Co3 Fe1(001) [P2/m, #10], 8.1 Å thick film; DFT-PBEsol; electronic DOS in a window of about ±0.2 eV centered on the Fermi energy: 1.090 states/eV per atom; spin polarization P close to the Fermi level: -66.21 %; highest spin magnetic moment among all atomic sites: 2.650 μ_B
Ni2GeSi [P21/m]; DFT-PBE; electronic DOS in a window of about ±0.2 eV centered on the Fermi energy: 0.319 states/eV per atom
Al1 C1 Nb1 Ti1 [P$\bar{6}$m2, #187]; DFT-PBE; electronic DOS in a window of about ±0.2 eV centered on the Fermi energy: 0.359 states/eV per atom; shear modulus (VRH average): 115.3 GPa; Young's modulus (Voigt–Reuss–Hill average): 279.3 GPa; C11: 316.2 GPa; C12: 87.94 GPa; C13: 90.65 GPa
elemental rhodium (Rh), slab cut parallel to the (0001) plane, with a thickness of about 11 Å; DFT-PBEsol; electronic DOS in a window of about ±0.2 eV centered on the Fermi energy: 1.652 states/eV per atom
Cr1 Cu1 Fe1 Ni1(110) [P4mm, #99], 5.2 Å thick film; DFT-PBE (remark: doubtful); electronic DOS in a window of about ±0.2 eV centered on the Fermi energy: 0.981 states/eV per atom; spin polarization P close to the Fermi level: -27.91 %; highest spin magnetic moment among all atomic sites: 3.070 μ_B
L12 AuCu$_{3}$; DFT-PBEsol; electronic DOS in a window of about ±0.2 eV centered on the Fermi energy: 0.282 states/eV per atom
Au1 Cu1 Sn2(010) [Imm2, #44], 15.7 Å thick film; BLYP; electronic DOS in a window of about ±0.2 eV centered on the Fermi energy: 0.443 states/eV per atom
Pt2GeSi [Pmn21], (100) surface, 9.1 Å film; DFT-PBE; electronic DOS in a window of about ±0.2 eV centered on the Fermi energy: 0.412 states/eV per atom
P1 V1 Zr1(100) [Pnma, #62], 13.1 Å thick film; DFT-PBEsol; electronic DOS in a window of about ±0.2 eV centered on the Fermi energy: 0.644 states/eV per atom
omega-Zr [P6/mmm]; DFT-PBEsol; electronic DOS in a window of about ±0.2 eV centered on the Fermi energy: 0.966 states/eV per atom
Mo1 Nb1 W1(010) [Fmm2, #42], 6.8 Å thick film; DFT-PBEsol; electronic DOS in a window of about ±0.2 eV centered on the Fermi energy: 1.145 states/eV per atom
Ag3 Zn1(010) [C2/m, #12], 7.1 Å thick film; DFT (LDA); electronic DOS in a window of about ±0.2 eV centered on the Fermi energy: 0.335 states/eV per atom
Ni1 Pt1 Si2, slab cut parallel to the (110) plane, ca. 9 Å thick, outermost nickel exchanged for iridium; DFT-PBE; electronic DOS in a window of about ±0.2 eV centered on the Fermi energy: 0.339 states/eV per atom
In2 Pt1(111) [Fm$\bar{3}$m, #225], 14.9 Å thick film; WC; electronic DOS in a window of about ±0.2 eV centered on the Fermi energy: 0.419 states/eV per atom
Ra, (110) film, about 11 Å thick; rev-vdW-DF2; electronic DOS in a window of about ±0.2 eV centered on the Fermi energy: 1.014 states/eV per atom
B27 titanium monosilicide(001), 12.3 Å thick film; DFT (LDA); electronic DOS in a window of about ±0.2 eV centered on the Fermi energy: 0.769 states/eV per atom
tungsten silicide (WSi$_{2}$), slab cut parallel to the (0001) plane, ca. 9 Å thick, outermost tungsten exchanged for vanadium; DFT-PBE; electronic DOS in a window of about ±0.2 eV centered on the Fermi energy: 0.583 states/eV per atom; spin polarization P close to the Fermi level: -23.24 %; highest spin magnetic moment among all atomic sites: 0.760 μ_B
Al2 Ti1, slab cut parallel to the (010) plane, ca. 12 Å thick, outermost aluminum exchanged for silicon; DFT (LDA); electronic DOS in a window of about ±0.2 eV centered on the Fermi energy: 0.549 states/eV per atom
Re1 Si1 Zr1(10$\bar{1}$0) [P$\bar{6}$2m, #189], 12.0 Å thick film; DFT-r2SCAN; electronic DOS in a window of about ±0.2 eV centered on the Fermi energy: 0.472 states/eV per atom
molybdenum monophosphide (MoP) [P6$_{3}$/mmc, #194], (11$\bar{2}$0) surface plane, 12.9 Å thick film; DFT-PBE; electronic DOS in a window of about ±0.2 eV centered on the Fermi energy: 0.590 states/eV per atom
Hf1 N2 Ti1(010) [Pmmn, #59], 8.7 Å thick film; DFT-r2SCAN; electronic DOS in a window of about ±0.2 eV centered on the Fermi energy: 0.410 states/eV per atom
silver indium ditelluride (AgInTe$_{2}$) [R$\bar{3}$m, #166], (11$\bar{2}$0) surface plane, 6.3 Å thick film; DFT-PBEsol; electronic DOS in a window of about ±0.2 eV centered on the Fermi energy: 0.553 states/eV per atom
PdBiSb [P-1], (100) surface, 8.0 Å film; DFT (LDA); electronic DOS in a window of about ±0.2 eV centered on the Fermi energy: 0.512 states/eV per atom
Ge1 Ni1 Pt1 Si1(100) [Pmn2$_{1}$, #31], 3.5 Å thick film; DFT-PBEsol; electronic DOS in a window of about ±0.2 eV centered on the Fermi energy: 0.662 states/eV per atom
B2 ruthenium monoaluminide; DFT-r2SCAN; electronic DOS in a window of about ±0.2 eV centered on the Fermi energy: 0.758 states/eV per atom; avg. Fermi velocity v$_{F}$: 5.798 10⁵ m/s
rock-salt zirconium(III) nitride(001) [Fm$\bar{3}$m, #225], 11.5 Å thick film; revPBE; electronic DOS in a window of about ±0.2 eV centered on the Fermi energy: 0.337 states/eV per atom
PtAs2 [P-3m1]; PW91; electronic DOS in a window of about ±0.2 eV centered on the Fermi energy: 0.460 states/eV per atom; avg. Fermi velocity v$_{F}$: 10.14 10⁵ m/s
Ge1 Si1 W1(110) [I4mm, #107], 11.5 Å thick film; SCAN (remark: doubtful); electronic DOS in a window of about ±0.2 eV centered on the Fermi energy: 0.538 states/eV per atom
As2 Bi3 Ga1 In4 [I$\bar{4}$m2, #119]; DFT-PBE (remark: doubtful); electronic DOS in a window of about ±0.2 eV centered on the Fermi energy: 0.131 states/eV per atom
Ti2HfCN2 [I4/mmm], (110) surface, 4.4 Å film; DFT-PBEsol; electronic DOS in a window of about ±0.2 eV centered on the Fermi energy: 0.460 states/eV per atom
H1 Ni2(11$\bar{2}$0) [R$\bar{3}$m, #166], 6.4 Å thick film; DFT-PBE; electronic DOS in a window of about ±0.2 eV centered on the Fermi energy: 1.098 states/eV per atom; spin polarization P close to the Fermi level: -65.40 %; highest spin magnetic moment among all atomic sites: 0.517 μ_B
Ge1 Nb1 Si3 Ti1 [C2, #5]; DFT-PBEsol; electronic DOS in a window of about ±0.2 eV centered on the Fermi energy: 0.262 states/eV per atom